Calculated properties

r2SCAN+rVV10 run on NbOI2-type NbOBr2 monolayer, at +2% biaxial strain, uniform polarization reversal at fixed lattice, at the transition state (remark: not checked against measurements) finished: distance from 6-fold coordinated niobium to the nearest oxygen atom = 1.80 Å, maximum Nb-O distance for Nb with 6 neighbors = 2.15 Å, distance from 6-fold coordinated niobium to the nearest bromine atom = 2.59 Å, maximum Nb-Br distance for Nb with 6 neighbors = 2.69 Å